First-principles data

[HSE06+D3(BJ)] vacant S site near the amorphous SiO2/monolayer MoS2 interface, 1.5 Å into the monolayer MoS2 from interface 1, at a site bonded to 3 Mo, Fermi level at the VBM of monolayer MoS2, against orthorhombic S8 (remark: one site in one model; a broken-symmetry spin state; not checked against measurements): formation energy (q = -1) = 4.90 eV
[r2SCAN (VASP)] Ag in Fm-3m, Cd on Ag's site at the coherent twin boundary on (111) (remark: not checked against measurements): E_seg at the site nearest the fault plane, negative for binding = -0.011 eV
[r2SCAN] (111) face of silicon with every top atom singly terminated by hydrogen and a subsequent HF loading of 3.5 nm⁻², recoil ejection of F from the surface, 1.15 nm² slab at 0 K, F launched along the outward normal from 0.28 Å below the top atom, 1 bond to substrate Si (remark: Bader's method divides the host's own bonds unreliably): average Bader charge on the bonded Si neighbours prior to recoil = 2.10 e
[TASK on r2SCAN geometries] Te-substituted GaAlAs2 (P-4m2, 1.56% of As atoms replaced, dopant density 3.4×10²⁰ cm⁻³), ordered alloy supercell, periodic charge-neutral doping, pristine r2SCAN lattice constants, SOC not included (remark: not checked against measurements; the sampled k-points may miss some valleys): Fermi energy measured from the bottom of the conduction band = 0.359 eV
[BEEF-vdW on rev-vdW-DF2 geometries] clean Ni(111) single-crystal surface, ordered monolayer of the sulfonic acid C8H18O3S (R-SO3H → RSO3* + ½ H2, R = octyl), 3.21 × 10¹⁴ molecules/cm², 1 per cell (remark: this kind of calculation missed its lab check; such changes were mostly too negative): work function change upon coating = 0.32 eV
[r2SCAN+rVV10] hydroxylated m-HfO2(-111) with 2.3 terminal and 2.3 bridging OH groups per nm², band of the O-H stretch of hydrogen-bonded OH bonded to Ga and Hf (one mode per cell) at the reacting site after the step O-H* + GaEt3 → O-GaEt2* + C2H6, computational cell 1.3 nm² in area (remark: the product may have lower forms): mean length of the bonds involved in the stretch = 0.966 Å, Cartesian harmonic force constant k coupling the two atoms along their bond = 47.3 eV/Å², H···O hydrogen bond distance = 2.13 Å
[optB88-vdW on rev-vdW-DF2 geometries] clean Al(111) single-crystal surface, ordered monolayer of the phosphonic acid C11H23O3P (R-PO(OH)2 → RPO3H* + ½ H2, R = undec-10-enyl), 4.15 × 10¹⁴ molecules/cm², 2 per cell (remark: not checked against measurements; a thicker slab binds a little more weakly): energy of reaction per attached molecule starting from the unfunctionalised substrate and the gas (negative if downhill) = -3.82 eV
[HSE06 on r2SCAN geometries] gallium zinc oxide (amorphous, 2 Ga per 1 Zn), Zn atom (neighbours O at 1.93, 1.96, 2.00 and 2.02 Å; nearest metal Ga at 3.18 Å; 4.7 Å from the defect) at an O vacancy holding one H (charge 0; as H on metal; the missing O was bonded to 2 Ga and 1 Zn; nearest metals Zn at 1.7 Å, Ga at 2.1 Å, Ga at 2.5 Å, Ga at 3.0 Å and Ga at 3.2 Å) (remark: not checked against measurements; a learned potential made the glass; it may ionize in a larger cell; the isotropic part lacks core polarization; this form is never the stable one in HSE06): isotropic HFCC of ⁶⁷Zn = 11.2 MHz, smallest-magnitude ⁶⁷Zn A-tensor principal component = 10.7 MHz, principal ⁶⁷Zn hyperfine coupling constant of intermediate magnitude = 10.9 MHz, ⁶⁷Zn hyperfine coupling A_zz (largest-magnitude principal value) = 11.9 MHz